DFT results

r2SCAN meta-GGA run on MgZrZnSn (Pmmm) finished: electronic density of states near the Fermi level (within about 0.2 eV) = 0.327 states/eV per atom, average Fermi velocity = 6.761 10⁵ m/s, intraband plasma frequency ω_p (isotropic average) = 4.918 eV, direction-averaged ρλ = 17.32 10⁻¹⁶ Ω m²